HSE06 predicts that an iron-for-zirconium substitution in monoclinic ZrO2 (charge -2, spin 2, about C1 symmetry, nucleus: O with 3 Zr at 2.11 to 2.21 Å and 1 Fe at 2.24 Å, 2.24 Å from the atom with the most spin, mean of 2 alike) has an oxygen-17 hyperfine interaction tensor eigenvalue closest to zero of -5.44 MHz, an oxygen-17 hyperfine interaction tensor eigenvalue with the middle absolute value of -5.94 MHz, a principal component of A(¹⁷O) with the largest absolute value of -9.56 MHz and a core-polarization contribution to the ¹⁷O isotropic hyperfine coupling constant of 0.58 MHz. HSE06 predicts that a sodium-for-zinc substitution paired with a nitrogen-for-oxygen substitution in wurtzite ZnO (space group P6_3mc) (charge +2, spin 1, about C1 symmetry, nucleus: O with 4 Zn at 1.93 to 1.98 Å, 2.99 Å from the atom with the most spin) has an oxygen-17 hyperfine interaction tensor eigenvalue closest to zero of -1.62 MHz, an oxygen-17 hyperfine interaction tensor eigenvalue with the middle absolute value of -1.69 MHz, a principal component of A(¹⁷O) with the largest absolute value of -5.84 MHz and a core-polarization contribution to the ¹⁷O isotropic hyperfine coupling constant of 0.92 MHz. HSE06 predicts that a magnesium-for-hafnium substitution paired with a lanthanum-for-hafnium substitution in HfZrO4 (space group Pc) (polar orthorhombic phase, Hf and Zr in alternate (001) planes, charge 0, spin 1/2, about C1 symmetry, nucleus: O with 2 Zr at 2.09 to 2.10 Å, 1 O at 2.15 Å and 1 Hf at 2.58 Å, with the most spin) (remark: a lower, rearranged state exists) has an oxygen-17 hyperfine interaction tensor eigenvalue closest to zero of 48.6 MHz, an oxygen-17 hyperfine interaction tensor eigenvalue with the middle absolute value of 49.9 MHz, a principal component of A(¹⁷O) with the largest absolute value of -240 MHz and a core-polarization contribution to the ¹⁷O isotropic hyperfine coupling constant of 83.7 MHz. HSE06 predicts that an iron-for-lanthanum substitution in hexagonal La2O3 (charge 0, spin 5/2, about C3v symmetry, nucleus: O with 1 Fe at 1.90 Å and 3 La at 2.51 to 2.59 Å, 1.9 Å from the atom with the most spin, mean of 3 alike) has an oxygen-17 hyperfine interaction tensor eigenvalue closest to zero of -8.38 MHz, an oxygen-17 hyperfine interaction tensor eigenvalue with the middle absolute value of -8.39 MHz, a principal component of A(¹⁷O) with the largest absolute value of -12.1 MHz and a core-polarization contribution to the ¹⁷O isotropic hyperfine coupling constant of 5.12 MHz.